DFT results

zincblende GaN, P = 3 GPa | r²SCAN | bulk elastic modulus: 209 GPa; vs expt.: GaN (hexagonal, P63mc) at ambient pressure: bulk modulus = 188 GPa